Computed values

When a Si dangling bond (backed by three C) with added OH near the interface of nitrided SiO2 on the polar faces of 4H-SiC (0.7 Å into 4H-SiC from interface 1, Si face (0001) of 4H-SiC against nitrided SiO₂) is calculated with r2SCAN meta-GGA (remark: one site in one model; its depth differs with its charge; this method missed its lab check), the O-H bond length (charge state 0) is 0.964 Å, the harmonic O-H stretch wavenumber (charge state 0) is 3780 cm-1, the anharmonic O-H stretch wavenumber (charge state 0) is 3606 cm-1, the harmonic O-D stretch wavenumber (charge state 0) is 2752 cm-1 and the anharmonic O-D stretch wavenumber (charge state 0) is 2659 cm-1.